Simulation summary

Crystal & Space group & Method & Result \\
\hline
Y$_4$SiSe$_2$S & P2/m & r2SCAN & elastic stiffness C46 21.1 GPa \\
Zn$_3$Sn & P$\bar{1}$ & r2SCAN & elastic stiffness C24 -3.8 GPa; elastic stiffness C25 3.8 GPa; elastic stiffness C26 5.8 GPa; elastic stiffness C34 -6.2 GPa; elastic stiffness C35 -1.7 GPa; elastic stiffness C36 1.1 GPa \\
iridarsenite (IrAs$_2$) & - & r2SCAN & elastic stiffness C11 312 GPa; elastic stiffness C12 80.6 GPa; elastic stiffness C13 85.5 GPa; elastic stiffness C22 393 GPa; elastic stiffness C23 75.4 GPa; elastic stiffness C33 332 GPa \\
BiGaAl$_2$S$_6$ & C2/c & r²SCAN+rVV10 & elastic stiffness C11 21.5 GPa; elastic stiffness C12 9.5 GPa; elastic stiffness C13 15.8 GPa; elastic stiffness C22 48.5 GPa; elastic stiffness C23 22.7 GPa; elastic stiffness C33 60.1 GPa \\